Computed values

compound	space group	system	method	lattice constant a [Å]	lattice constant b [Å]	lattice constant c [Å]	mean distance from the doped site to its 6 nearest neighbours [Å]	change in volume per atom [%]
InPtF₆	No. 12	germanium-for-indium substitution (Ge_In), 1 in 4	rVV10	5.482	8.227	5.321	1.894	-0.793